{"formula": "AgGeSbO₅", "sg": "No. 15", "case": "Hᵢ defect, in the growth that favours it most", "xc": "r2SCAN with HSE06 band edges", "remark": "further charges may be stable", "E_form at the VBM (q = +1) [eV]": -0.61}
{"formula": "(100) SnIr₂U₂ surface", "sg": "No. 127", "case": "terminated by a half layer of Sn, with Ir beneath", "xc": "DFT-r2SCAN", "isotropic part of the surface stress tensor (positive for tension) [N/m]": 1.1}
{"formula": "VS2", "sg": "R3m", "xc": "r2SCAN+rVV10", "E_exfol [meV/Å²]": 21.7, "exfoliation energy [meV per atom]": 63, "ionisation energy of the monolayer [eV]": 6.30, "E_vac − E_CBM (monolayer) [eV]": 5.82}
{"formula": "Ge₂SiAs₃", "sg": "No. 12", "xc": "r2SCAN+rVV10", "E_exfol [meV/Å²]": 18.1, "exfoliation energy [meV per atom]": 62, "ionisation energy of the monolayer [eV]": 5.59, "E_vac − E_CBM (monolayer) [eV]": 3.85}
{"formula": "(100) InBa₂O₃F surface", "sg": "No. 129", "case": "InBa2O3F-terminated, with InBa2O3F beneath, from the bulk band edges", "xc": "DFT-r2SCAN", "E_vac − E_VBM [eV]": 3.85}
{"formula": "zincblende SiGe", "sg": "No. 216", "case": "(P_{Si} + P_{Ge}) complex, an ordered alloy", "xc": "DFT-HSE06", "remark": "P_Ge–P_Si(+2) can rearrange into a lower defect; P_Ge–P_Si can rearrange into a lower defect", "M_tot (q = +2) [μB]": 0}
{"formula": "C₆H₄Ag₂N₈", "sg": "No. 33", "case": "P_{N} defect, site 4a at 0.15 0.28 0.47", "xc": "r2SCAN+rVV10 with HSE06 band edges", "donor level (+1/0) above E_v [eV]": 0.77, "donor level (+1/0) below E_c [eV]": 2.07}
{"formula": "TiHfBa₂O₆", "sg": "No. 99", "case": "V_{Ba} defect", "xc": "r2SCAN with HSE06 band edges", "double donor level (+2/+1) above E_v [eV]": 0.39, "double donor level (+2/+1) below E_c [eV]": 3.67}
{"formula": "(101̄0) 2H delafossite AlAuO₂ surface", "case": "AuO₂-terminated, with 2 Al beneath, from the bulk band edges", "xc": "DFT-r2SCAN", "E_vac − E_VBM [eV]": 5.18}
{"formula": "(110) SnGe₂O₆ surface", "sg": "No. 15", "case": "O-terminated, with O and Sn beneath, from the bulk band edges", "xc": "DFT-HSE06", "E_vac − E_VBM [eV]": 8.82}
{"formula": "HfSe3", "sg": "P21/m", "case": "(001) surface, ending in 2 Se over Hf, from the bulk band edges", "xc": "r2SCAN+rVV10", "electron affinity [eV]": 5.05}
{"formula": "monoclinic zirconium(IV) oxide", "case": "(F_{O} + C_{O}) complex", "xc": "DFT-HSE06", "remark": "C_O–F_O(+7) may not be converged; C_O(+6) may not be converged", "E_bind (Fermi level at the host's own trapped hole's level, energy cost of separating the pair) [eV]": -0.63}
{"formula": "(100) Ruddlesden–Popper Mn₂Ca₃O₇ surface", "sg": "No. 36", "case": "O-terminated, with Ca beneath", "xc": "r2SCAN+U", "surface energy [J m-2]": 0.85}
{"formula": "MgCdZn2Se4", "sg": "I-42m", "case": "N on Se's site", "xc": "DD-RSH-CAM", "remark": "further charges may be stable", "donor level (+1/0) above E_v [eV]": 0.27, "donor level (+1/0) below E_c [eV]": 2.82, "acceptor level (0/-1) above E_v [eV]": 0.64, "acceptor level (0/-1) below E_c [eV]": 2.45}
{"formula": "(110) AuRbO surface", "sg": "No. 139", "case": "Rb₂AuO₂-terminated, with 2 Au beneath", "xc": "DFT-r2SCAN", "calculated electronic band gap of the surface [eV]": 1.79}
{"formula": "lanthanum monosilicate", "sg": "No. 15", "case": "P_{Si} defect, site 8f at 0.17 0.4 0.56, in the growth that favours it most", "xc": "r2SCAN with HSE06 band edges", "remark": "further charges may be stable", "formation energy ΔE_f with the Fermi level at the center of the bandgap [eV]": -0.65}